DFT results

Within PBEsol, β-germanium nitride (+1% equibiaxial strain in (0001)) is found to have a perpendicular strain ε⊥ along the (0001) normal of -0.438 %.

KPd2O3 (R-3m) (+0.5% equibiaxial strain in (0001)) was studied in PBE, where its perpendicular strain ε⊥ along the (0001) normal equals -0.349 %.